At the MEAM (force field) level, MnNi5 [Cmmm] (+1.12% shear strain between [100] and [010]) (remark: without LO-TO splitting) shows an ω_max(Γ) of 317 cm⁻¹.